Simulation summary

4H-SiC (space group P63mc, #186), scandium–vacancy defect pair (Sc_Si–V_C), 4H polytype, charge 0, spin 1/2, on the hexagonal site of C and the quasi-cubic site of Si, about Cs symmetry, nucleus: C with 4 Si at 1.88 to 1.92 Å and 1 Sc at 2.91 Å, 1.88 Å from the atom with the most spin
functional: HSE06
principal ¹³C hyperfine coupling constant of smallest magnitude: 30.5 MHz
A(¹³C) principal value (second largest in magnitude): 31.1 MHz
largest-magnitude principal value of the ¹³C hyperfine tensor: 50.4 MHz
part of the ¹³C hyperfine constant a_iso due to core-electron spin polarization: -6.11 MHz

amorphous HfO2 with a surface OH density of 6.7 nm⁻², band of the O-H stretch of hydrogen-bonded OH bonded to two Hf (the lower in wavenumber of 2 such; one mode per cell) at the reacting site after the step O-H* + O-HfCl3* → (O)2HfCl2* + HCl (earlier: HfCl4 binds at O-H and loses Cl as HCl), 1.2 nm² surface cell
functional: r2SCAN+rVV10
remark: one small patch, and a learned potential made the glass; the product may have lower forms
average length of the bonds undergoing the stretching vibration: 0.974 Å
k∥ (Cartesian, interatomic, along the bond): 43.7 eV/Å²
hydrogen-to-oxygen distance in the hydrogen bond: 2.02 Å

β-Si3N4 (space group P63/m, #176), hafnium–vacancy defect pair (Hf_Si–V_N), charge -2, spin 1/2, on the N site with 3 Si at a mean 1.74 Å, about Cs symmetry, nucleus: Si with 4 N at 1.68 to 1.75 Å, 3.29 Å from the atom with the most spin
functional: HSE06
Voronoi atomic spin population ρ: 0.008 electrons
local s-channel spin population (PAW-sphere projection): 0.004 electrons
site-projected net spin of p character (PAW sphere): 0.004 electrons

Ta (space group P42/mnm), He trapped at a vacancy, the lowest of the inequivalent Ta sites, He next to 2 Ta
functional: r²SCAN
remark: not checked against measurements
interstitial He–vacancy binding energy without zero-point correction (positive = attractive): 1.47 eV
ZPE-corrected binding energy of interstitial helium to the vacancy (positive for attraction): 1.50 eV

a-Ta2O5 (4.7 OH/nm²), Si atom (in ClH2Si; bonded to 2 H and Cl, and to O of the surface) of reacted SiH2Cl2 (split into ClH2Si (on O) and Cl (on Ta)), surface coverage 0.79 nm⁻²
functional: r2SCAN on r2SCAN+rVV10 geometries
remark: one small patch, and a learned potential made the glass; the surface is metastable, as it has a lower form; other products may be lower
atoms-in-molecules (AIM) charge on Si in the ground state: 2.85 e
final-state partial charge on Si from Bader analysis, including the charge of the core hole: 2.37 e
Bader electrons gained by the adsorbate upon core-hole creation (overestimates the charge transfer): 0.29

zinc-blende Si0.5Ge0.5, gallium–hydrogen defect pair (Ga_Si–H_i), an ordered alloy, charge -1, spin 1/2, about Cs symmetry, nucleus: Ge with 4 Si at 2.39 to 2.40 Å, 5.81 Å from the atom with the most spin
functional: HSE06
remark: this charge is never the stable one; probably depends on the cell's size; the isotropic part lacks core polarization
isotropic hyperfine coupling A_iso of the ⁷³Ge nucleus: -18.3 MHz
b(⁷³Ge) (hyperfine tensor with A∥ = a + 2b): -0.21 MHz

romarchite (SnO), indium–nitrogen defect pair (In_Sn–N_O), q = -1, point group Cs
functional: r²SCAN
average N–Sn bond length over 3 bonds to the defect N: 2.151 Å
total spin magnetic moment: 1 μ_B

reaction Al(iPr-amd)(C2H5)2* → Al(C2H5)2* + iPr-amd* on Al/Cu-terminated η2-CuAl(001) (axes b < c < a), iPr-amd: N,N'-diisopropylacetamidinate
functional: rev-vdW-DF2
dTS(Al-N), breaking bond: 2.58 Å
absolute value of the transition-state imaginary frequency, frozen slab: 58 cm⁻¹
net Bader charge of the adsorbate at the transition state: -0.54 e
change in forward activation energy on including zero-point energy: 0.01 eV

aqueous cleavage of the Ga-O bond of Ga(OH)2(H2O)-OIn(OH)2(H2O) (a cluster model of an oxide of In, Ga, Zn or Sn, such as IGZO or ITO) by H2O2 (keeping its O-O bond), extra explicit waters: 3, etchant: 1 M, path: new group binds to the metal first
functional: ωB97M-V/C-PCM//B3LYP-D4
remark: this method missed its lab check; the metal has fewer neighbors than in many solids, so may react far more easily than its film; the metal may hold too few waters; ωB97M-V's barriers on metals are below measured ones; forms with a further bridge, which can be much lower, were left out
activation free energy at 25 °C (largest rise from the reactants or any earlier minimum): 48.8 kJ mol⁻¹
log10(k_Eyring/s⁻¹) per bond at 25 °C with 1 mol/L etchant: 4.2

the reaction SiHCl3* → SiCl3* + H* on Si-terminated IrSi(011) (axes b < a < c) precovered with 19.1 Ir per nm², 1.57 nm² cell
functional: optB88-vdW//rev-vdW-DF2
remark: the same calculation in rev-vdW-DF2 missed its lab check on clean surfaces' barriers; it binds differently on the clean surface; further bonds break past the saddle
transition-state destabilization relative to the clean surface, both energies referenced to the gas (positive = less stable): 0.03 eV

bare bixbyite In2O3(111), Cl atom (in BCl2; bonded to B; one of 2 alike) of reacted BCl3 (split into BCl2 (on O) and Cl (on In)), coverage 0.56 per nm²
functional: HSE06 ΔSCF on r2SCAN+rVV10 geometries
remark: not checked against measurements; other products may be lower
Cl 2p3/2 binding energy shift relative to Cl bonded to B in gas-phase BCl3: -1.96 eV

the gas-phase ligand exchange InCl3 + SiF4 → InCl2F + SiClF3
functional: PBE0-D3(BJ)//ωB97X-D3(BJ)
remark: not checked against measurements; the saddle lies below the separated products; part of the path wasn't followed, so the barrier may be higher
Δ‡H at 298 K referenced to the separated reactants (singlet reaction path): 58.9 kJ mol⁻¹

interstitial O atom in the vicinity of the a-SiO2/a-InGaZnO4 interface, 1.8 Å into the amorphous InGaZnO4 from interface 1, bonded to 1 In + 1 Si + 1 Zn at charge +2, bonded to 1 In + 1 Si + 1 Zn at charge -2
functional: HSE06
remark: one site in one model; the defect moves or rebonds away from this site
spin-only total magnetic moment of the supercell, charge state 0: 0.00 μ_B
shortest bond distance from the O atom, to a neighbouring Si, charge state 0: 1.614 Å
IAO partial charge on O (charge state 0): -1.00 e

GaN:Be,Ge (12.5 and 12.5 cat%, respectively), layered hexagonal structure with the layers fixed flat, no applied stress, one SQS realization with cell contents Ga36Be6Ge6N48
functional: r2SCAN+rVV10
V/N_cation: 21.50 Å^3
c/a ratio: 1.477

dissociation step cyclo[CH2CH2CHCHCH]_ads → CpH_ads + H_ads on the NiAl(100) slab terminated by Al
functional: rev-vdW-DF2
remark: not checked against measurements
ΔrE for separately adsorbed species: -0.40 eV

OH-terminated α-cristobalite SiO2(101) with 4.9 single Si-OH groups per nm², band of the rock of CH3 bonded to Si (the higher in wavenumber of 2 such; 4 modes per cell) at the reacting site after the step O-H* + SiMe3(NC4H8) → O-SiMe2(NC4H8)* + CH4, 1.6 nm² surface cell
functional: GGA-PBEsol
remark: such values missed their lab check in r2SCAN+rVV10; the product may have lower forms
harmonic vibrational frequency (intensity-weighted average): 821 cm⁻¹